Within r²SCAN, a (112̄0)-oriented rhombohedral Mg₂Pd₃Sn₂ surface in No. 160 (11.2 Å film) (remark: doubtful) is found to have an electronic density of states near the Fermi level (within about 0.2 eV) of 0.447 states/eV per atom. A neutral vacant Si site (next to 2 Ge and 2 Si) in orthorhombic ordered Ge₀.₂₅Si₀.₇₅ in No. 59 (32-atom cell, Si-rich) was studied in r²SCAN, where its E_f equals 3.62 eV. N at the O position (site 2 of 2) in inverse trirutile WV₂O₆ (8.33% N) was studied in r²SCAN, where its electronic density of states near the Fermi level (within about 0.4 eV) equals 0.328 states/eV per atom, its spin polarization near EF equals 99.54 %, its total magnetic moment per cell equals 7 μ_B and its largest local spin magnetic moment μ_spin equals 1.517 μ_B. Within r²SCAN, a (112̄0)-oriented trigonal La₂YO₃ surface in No. 164 (10.5 Å film) is found to have an electronic density of states near the Fermi level (within about 0.2 eV) of 0.434 states/eV per atom. Within MS-PBEl, a neutral Mo vacancy in MoSi3C4 in Pmm2 (32-atom cell) is found to have an electronic density of states near the Fermi level (within about 0.4 eV) of 0.268 states/eV per atom. Cd at the Zn position (6-fold site) in hexagonal SrZn₂ in No. 194 (1 in 24) was studied in r²SCAN, where its a-axis length equals 5.883 Å, its c equals 8.993 Å, its average bond length at the dopant site (6 nearest neighbors) equals 2.808 Å and its relative variation of the volume per atom equals 0.999 %. a (100)-oriented trirutile NiTa₂O₆ surface (4.7 Å film) was studied in r2SCAN+rVV10, where its net magnetization equals 0.22 μ_B/atom. Within r2SCAN+rVV10, a neutral H interstitial in tetragonal WPt₆Ni in No. 123 (32-atom cell, from the pure elements) is found to have an E_f of 0.51 eV. A neutral vacant Cd site in tetragonal MgCdHgTe₃ in No. 115 (24-atom cell, from the pure elements) was studied in vdW-DF2 (remark: doubtful: it includes the strain energy of another functional's geometry), where its E_f equals 1.77 eV. A neutral vacant Pt site in tetragonal SrPt₂Zn₄ in No. 136 (28-atom cell) was studied in HSE06, where its electronic density of states near the Fermi level (within about 0.4 eV) equals 0.258 states/eV per atom. A neutral Ge-on-Si antisite (site 3 of 4) in Si4GeSn3 in P3m1 (32-atom cell) was studied in revTPSS, where its electronic density of states near the Fermi level (within about 0.4 eV) equals 0.054 states/eV per atom. MgHg2Se2S in P1 was studied in GGA-PBEsol, where its heat of formation equals -0.55 eV per atom.